Computed values

crystal; theory; height of Pd above the clean surface's top atoms [Å]; displacement of Pd from the lattice site [Å]; distance from Pd to the nearest Co [Å]; distance from Pd to the nearest Si [Å]; Bader charge of Pd [e]; largest displacement of a host atom [Å]
Pd in place of one Si atom in the top plane of the Co/Si-terminated CoSi(100) surface; rev-vdW-DF2; 0.30; 0.35; 2.50; 2.62; -0.31; 0.14